DFT results

* SiMe3(NMe2) adsorbed on fluorinated wurtzite ZnO(10-10), with 11.9 F per nm², not dissociated, surface concentration 0.75E14 cm-2: r²SCAN+rVV10 (remark: the surface is metastable, as it has a lower form; a bond of the surface opens) shortest bond from adsorbate N to surface Zn 2.02 Å, largest change in Si-N bond length on adsorption 0.093 Å, largest change in C-N bond length on adsorption 0.042 Å, largest change in Si-C bond length on adsorption -0.013 Å